compound  space group  theory  computed band gap [eV]
CsLiZnSe2  I-4m2  DFT (LDA)  2.09